amorphous InGaZnO4, Zn atom (bonded to 5 O; 2.72 Å from the defect) at interstitial H (charge +1; as a hydroxyl; nearest metals Ga at 2.4 Å, Ga at 2.5 Å, Zn at 2.7 Å, Ga at 3.0 Å and Ga at 3.1 Å); r²SCAN (remark: not checked against measurements; a learned potential made the glass; without the cell's charged background, about 0.2 eV higher per unit of positive charge; with the core hole its sign may differ); initial-state Zn 1s binding-energy shift (relative to its element's mean in the defect-free film): 0.12 eV; initial-state Zn 1s binding-energy shift (relative to the same atom without the defect): 0.11 eV
CHF3 adsorbed on fluorinated monoclinic HfO2(001) with 7.6 bridging F per nm², molecular adsorbate, areal density 0.95 nm⁻²; r2SCAN+rVV10 (remark: one of several forms of this termination; the surface is metastable, as it has a lower form); net Bader charge on the adsorbate: 0.01 e; vacuum level shift on adsorption: -0.12 eV